Calculated properties

r2SCAN+rVV10 run on La6IrP2Se3 (space group C2/m) finished: C11 = 156 GPa, C12 = 34.5 GPa, C13 = 41.9 GPa, C22 = 121 GPa, C23 = 62.1 GPa, C33 = 116 GPa
r2SCAN run on MgTiRhZn (space group P4mm) finished: C11 = 163 GPa, C12 = 70.9 GPa, C13 = 72.1 GPa, C33 = 132 GPa, C44 = 74.7 GPa, C66 = 81.1 GPa
r2SCAN run on Mn3P (space group I-4) finished: C16 = 5.3 GPa
r2SCAN run on IrPdGe2 (space group Pmc21) finished: C44 = 94.4 GPa, C55 = 89.5 GPa, C66 = 75.8 GPa
r2SCAN run on Ir6GaAl5 (space group Cmmm) finished: C44 = 133 GPa, C55 = 134 GPa, C66 = 83.3 GPa
r2SCAN run on Ca6Zn2Al (space group Immm) finished: C44 = 18.2 GPa, C55 = 12.4 GPa, C66 = 19.5 GPa
r2SCAN run on PtSnTe (space group Pca2_1) finished: C44 = 49.7 GPa, C55 = 54.2 GPa, C66 = 49.6 GPa
r2SCAN run on SrCaCuO3 (space group C2/m) finished: C46 = 13.4 GPa